Simulation summary

PBEsol run on Ga₂AlN₃ in P3m1 finished: lowest Γ-point phonon frequency excluding acoustic modes (imaginary reported as negative) = 121.5 cm⁻¹, one-third of the trace of the high-frequency dielectric tensor = 5.403, static refractive index n(0) averaged over directions = 2.324, refractive index difference ne − no = -0.006
PBEsol run on wurtzite CdS in P63mc, -2% uniaxial strain along [11-20] finished: lowest Γ-point phonon frequency excluding acoustic modes (imaginary reported as negative) = 39.93 cm⁻¹
r2SCAN run on Sn₂GeSi in P2₁/m finished: lowest Γ-point phonon frequency excluding acoustic modes (imaginary reported as negative) = 47.64 cm⁻¹
PBEsol run on Sr₂InPO₆ in Fm-3m finished: lowest Γ-point phonon frequency excluding acoustic modes (imaginary reported as negative) = -104.4 cm⁻¹, one-third of the trace of the high-frequency dielectric tensor = 4.245
EAM (force field) run on CoPt₂Cu₂ in R3m finished: lowest Γ-point phonon frequency excluding acoustic modes (imaginary reported as negative) = 41.83 cm⁻¹
MACE-MPA-0 (machine-learned potential) run on CdZnTe₂ in P3m1, under uniaxial strain of -1% in the [11-20] direction finished: lowest Γ-point phonon frequency excluding acoustic modes (imaginary reported as negative) = 34.17 cm⁻¹
MACE-MPA-0 (machine-learned potential) run on Sr₃GeSe in P3m1 finished: lowest Γ-point phonon frequency excluding acoustic modes (imaginary reported as negative) = 34.52 cm⁻¹
MACE-MPA-0 (machine-learned potential) run on AuBi₄ in P4/nbm finished: lowest Γ-point phonon frequency excluding acoustic modes (imaginary reported as negative) = 12.27 cm⁻¹
PET-OMat-S (machine-learned potential) run on HfZr in P-6m2, (0001) biaxial strain, ε∥ = +3%, ε⊥ = 0 finished: lowest Γ-point phonon frequency excluding acoustic modes (imaginary reported as negative) = 79.22 cm⁻¹
MACE-MPA-0 (machine-learned potential) run on Sr2ZrTiO6 in Amm2 finished: lowest Γ-point phonon frequency excluding acoustic modes (imaginary reported as negative) = 62.39 cm⁻¹
PBE run on cubic barium titanium oxide in Pm-3m, -2% isotropic strain within the (001) plane finished: lowest Γ-point phonon frequency excluding acoustic modes (imaginary reported as negative) = -281.1 cm⁻¹
r2SCAN+rVV10 run on antimony tritelluride in R-3m, (0001) biaxial strain, ε∥ = +3%, ε⊥ = 0 finished: lowest Γ-point phonon frequency excluding acoustic modes (imaginary reported as negative) = 43.74 cm⁻¹
PET-MAD-S 1.6 (machine-learned potential) run on AlB4P5 in R3m finished: lowest Γ-point phonon frequency excluding acoustic modes (imaginary reported as negative) = 100.1 cm⁻¹
SevenNet-l3i5 (machine-learned potential) run on MgGeTi₂O₆ in R3 finished: lowest Γ-point phonon frequency excluding acoustic modes (imaginary reported as negative) = -123.5 cm⁻¹
PET-OMat-S (machine-learned potential) run on NbMo₂ in P-3m1, strained +4.5% in shear between [1-100] and [0001] finished: lowest Γ-point phonon frequency excluding acoustic modes (imaginary reported as negative) = 193.8 cm⁻¹
PBEsol run on PbSi2C3 in Imm2, +2.4% uniaxial strain along [010] finished: lowest Γ-point phonon frequency excluding acoustic modes (imaginary reported as negative) = 159.4 cm⁻¹
MACE-MPA-0 (machine-learned potential) run on Al₂PAs in Pmn2₁ finished: lowest Γ-point phonon frequency excluding acoustic modes (imaginary reported as negative) = 96.05 cm⁻¹
r2SCAN run on ScAlN₂ in Pna2₁, -2.25% isotropic strain within the (100) plane finished: lowest Γ-point phonon frequency excluding acoustic modes (imaginary reported as negative) = 136.7 cm⁻¹, one-third of the trace of the high-frequency dielectric tensor = 5.395, static refractive index n(0) averaged over directions = 2.323
PET-OMat-S (machine-learned potential) run on CuAu-ordered Ga2AsSb in P-4m2 finished: lowest Γ-point phonon frequency excluding acoustic modes (imaginary reported as negative) = 64.63 cm⁻¹
MACE-MPA-0 (machine-learned potential) run on rutile titanium(IV) oxide, +0.5% isotropic strain within the (001) plane finished: lowest Γ-point phonon frequency excluding acoustic modes (imaginary reported as negative) = -116.0 cm⁻¹
PBE run on In₃Ga₃As₅Sb in Pm finished: lowest Γ-point phonon frequency excluding acoustic modes (imaginary reported as negative) = 39.94 cm⁻¹
PBE+D3(BJ) run on CaAgAs in P-62m, +1.6% biaxial strain in the (0001) plane finished: lowest Γ-point phonon frequency excluding acoustic modes (imaginary reported as negative) = 74.49 cm⁻¹
LDA run on SnSi₃C₄ in P-43m finished: lowest Γ-point phonon frequency excluding acoustic modes (imaginary reported as negative) = 221.8 cm⁻¹, one-third of the trace of the high-frequency dielectric tensor = 7.839, static refractive index n(0) averaged over directions = 2.800, refractive index difference ne − no = 0.000
PET-MAD-S 1.6+D3(BJ) (machine-learned potential) run on SnS2 in P42/nmc finished: lowest Γ-point phonon frequency excluding acoustic modes (imaginary reported as negative) = 42.08 cm⁻¹